{"compound": "Ga3Au4PdBa2", "space_group": "P-4m2, #115", "method": "r2SCAN", "Re ε_r at 633 nm wavelength": -8.0, "imaginary relative permittivity (2nk) at 633 nm": 15}